First-principles data

Formula  Space group  Case  experiment  Method  Remark  Result
ZnGa3ON3  R3m, No. 160  -  -  DFT-r2SCAN  -  volume per atom 11.5 Å³ per atom
Sm4MgRh(111) slab  F-43m, No. 216  alternative termination  -  DFT-r2SCAN  -  E_surf 1.10 J m-2
Se9S  P3121  (11-22) surface  -  r²SCAN+rVV10  -  E_surf 0.24 J m-2
TmHF2  Pnma, No. 62  -  -  DFT-r2SCAN  4f levels left out  theoretical bandgap 5.00 eV
CuO  Pbam, No. 55  temperature: 300  CuO (C2/c): thermal conductivity = 13.5 W/(m K) (298 K)  Boltzmann equation in the hybrid HSE06  without scattering by spins  HSE06-BTE ⟨κl⟩ at 300 K 28.69 W/(m K); phonon thermal conductivity κph in the direction where it is lowest, from the Boltzmann equation with HSE06 at 300 K 13.19 W/(m K); κL,max/κL,min at 300 K (HSE06, BTE) 4.29
ZrNi2BeBC  I4mm, No. 107  -  -  DFT-r2SCAN  -  B0 189 GPa
RaZrSe3(10-10) slab  P6_3/mmc, No. 194  -  -  r²SCAN+rVV10  -  E_surf 0.38 J m-2
Ba3MgTe2S3  P2_1, No. 4  -  -  AMSET without the carriers' screening of phonons (r²SCAN's bands fitted to HSE06's, with spin-orbit coupling)  -  AMSET electron drift mobility at T = 600 K 5 cm²/Vs; (S²σ)_max (n-type, T = 600 K, AMSET) 7.4 μW/(cm K²); Seebeck coefficient calculated with AMSET at 600 K and an electron concentration of 10¹⁹ cm⁻³ -449 uV/K; zT_max (n-type, 600 K, assumed κ_lat) 0.33; μe (AMSET, 600 K, second-best axis) 2 cm²/Vs; polar optical phonon scattering rate of electrons in the pure crystal at 600 K 566.4 per ps
Mn3Al3Si2N8  P3m1, No. 156  -  -  DFT-r2SCAN  -  B0 193 GPa
Mg4VO5  I4/m  -  -  r²SCAN+U  -  theoretical bandgap 2.55 eV
Rb2BeSnTe4  Fddd, No. 70  -  -  DFT-HSE06  -  theoretical bandgap 1.59 eV
Fe3RuO6  R3  -  -  r²SCAN+U  the magnetic order is undecided  largest local moment 3.89 μ_B; magnetisation μ0M 0.67 T; energy change from FM to the most stable non-FM ordering -92 meV per magnetic atom
Cu2HfO4  I4_1/a, No. 88  -  -  r²SCAN+U  -  B0 220 GPa
(NO)F·4HF(14-1) slab  Cc, No. 9  -  -  r²SCAN+rVV10  -  E_surf 0.20 J m-2
K3MoO4  P2_1/m, No. 11  -  -  r²SCAN+U  -  volume per atom 19.9 Å³ per atom
Nb12SnGe3  Fm-3, No. 202  -  -  DFT (LDA)  -  modulus of elasticity in shear 67 GPa; elastic modulus 179 GPa
Pd3ZnAl2  Pmma, No. 51  -  -  DFT-r2SCAN  -  volume per atom 14.1 Å³ per atom
HgBe3Te4(111) slab  I-42m, No. 121  -  -  r²SCAN+rVV10  may be polar  E_surf 0.64 J m-2
BeAlON  R3m, No. 160  -  -  DFT-HSE06  -  theoretical bandgap 5.45 eV
Rb2AgGaAs2  Ibam  -  -  DD-r²SCANH with spin-orbit coupling  -  theoretical bandgap 1.33 eV
Nd2Cd5S8  P2/m, No. 10  -  -  Meep, on r²SCAN with the gap of HSE06  -  wire-grid polarizer extinction ratio at 193 nm 36.4 dB; optical transmission through the wire-grid polarizer (WGP) at 193 nm 24 %
Cs2CdSiSe4  C2/c, No. 15  -  -  DFT-HSE06  -  theoretical bandgap 2.59 eV
NbGe2  Pnma, No. 62  -  NbGe2 (P6222): formation enthalpy = -20.8 kcal/mol, or -0.301 eV/atom (298 K)  DFT-r2SCAN  -  E_form -0.25 eV/atom
Ti3NiPd2O  Fd-3m  -  -  r²SCAN, from the Fermi surface  -  average plasma frequency 2.50 eV
Pd5TlAs  P4/mmm  -  -  r²SCAN+rVV10  -  B0 154 GPa
KSi2P3  C2/c, No. 15  -  -  DFT-HSE06  -  theoretical minimum direct band gap 1.76 eV
BeGaBO4(10-11) slab  R-3, No. 148  -  -  DFT-r2SCAN  -  E_surf 1.03 J m-2
Ag2In2Te3Se  C2, No. 5  -  -  DFT-r2SCAN  -  electron-phonon coupling strength calculated with r2SCAN at a hole concentration of 0.1 per atom 0.32; logarithmic average phonon frequency ω_log at 0.1 holes per atom in r2SCAN 5.9 meV; r2SCAN superconducting transition temperature from anisotropic theory with 0.1 holes per atom 0.0 K; superconducting critical temperature Tc at a hole concentration of 0.1 per atom in r2SCAN 0.0 K
RbTlMn3Te4  Pbam, No. 55  temperature: 300  -  Boltzmann equation in r²SCAN+rVV10  without scattering by spins  average κ_lat (r2SCAN+vdW, 300 K) 0.32 W/(m K); lattice thermal conductivity along the least conductive direction at 300 K (BTE, r2SCAN) 0.21 W/(m K); ratio of maximum to minimum directional lattice thermal conductivity at 300 K from the Boltzmann transport equation with the r2SCAN functional 1.85
Cs16NaLi7Ta8O32(012) slab  P1, No. 1  -  -  DFT-r2SCAN  perhaps lowered by a distortion  E_surf 0.22 J m-2
MgAlNOF6  Imma, No. 74  -  -  HSE06+D3  -  theoretical minimum direct band gap 2.92 eV; theoretical density 2.64 g/cm³; decomposition energy (negative if stable) 41 meV atom⁻¹
BaNbF7  P2_1/m, No. 11  gap: G0W0  -  the Bethe-Salpeter equation (on r²SCAN's bands)  -  Bethe-Salpeter binding energy Eb of the first singlet exciton 3.080 eV; splitting between the lowest singlet and the first non-dark singlet 255 meV; E(S1) − E(T1) 171.3 meV